Computed values

optB88-vdW//rev-vdW-DF2 gives adsorbed SiI(CH3)3 on Mo(110) (remark: the same calculation in rev-vdW-DF2 missed its lab check on binding energies) an adsorption free energy in the harmonic approximation at 200 °C and 10 Pa of 0.05 eV, an adsorption free energy in the harmonic approximation at 300 °C and 10 Pa of 0.29 eV and an adsorption free energy in the harmonic approximation at 400 °C and 10 Pa of 0.53 eV.